Na3AuSe2 (R-3c); GW (G0W0 from HSE06); theoretical Eg^dir 4.314 eV
CdSe (Fm-3m); HSE12 (remark: doubtful); theoretical Eg^dir 2.302 eV [measured: CdSe (α, P63mc): band gap 1.74 eV (298 K)]
YInO₂S (P4mm); vdW-DF3-opt2; theoretical Eg^dir 1.896 eV
K₃ClBr₂ (P-3m1), 1 GPa; DD-RSH-CAM; theoretical Eg^dir 8.071 eV
α-SrSiO₃, +3.6% (001) biaxial strain; DFT (PBEsol); theoretical Eg^dir 4.538 eV
chalcopyrite MgGeP₂, -2% (100) biaxial strain; HSE06 hybrid DFT; theoretical Eg^dir 1.956 eV; total energy per atom referenced to zero strain 6.032 meV atom⁻¹; mean in-plane stress σ∥ (positive = tensile) -2.236 GPa [measured: unstrained MgGeP2 (sphalerite, F-43m): band gap 2.0 eV]
Cu₂AlBS₄ (I-4); HSE06 hybrid DFT; theoretical Eg^dir 3.024 eV
CdSn₄Se₅ (I4/m); HSE06 hybrid DFT; theoretical Eg^dir 0.452 eV